Task: estimate the transition-state theory with Eckart tunneling on PBE0-D3(BJ)//ωB97X-D3(BJ) result for the gas-phase oxidative addition Cu(hfac) + H2O → CuH(hfac)(OH) (hfac: hexafluoroacetylacetonate) (remark: the same calculation in ωB97M-V missed its lab check on rates; in ωB97M-V at 300 °C it's limited by the product's own Gibbs energy, so only an upper bound; a species has a lower, rearranged form; may be far slower at low pressure).
Answer: base-10 logarithm of the limiting high-pressure rate constant k∞ in cm³ molecule⁻¹ s⁻¹ at 100 °C -29.4, base-10 logarithm of the limiting high-pressure rate constant k∞ in cm³ molecule⁻¹ s⁻¹ at 200 °C -26.0, base-10 logarithm of the limiting high-pressure rate constant k∞ in cm³ molecule⁻¹ s⁻¹ at 300 °C -23.8 and base-10 logarithm of the limiting high-pressure rate constant k∞ in cm³ molecule⁻¹ s⁻¹ at 400 °C -22.2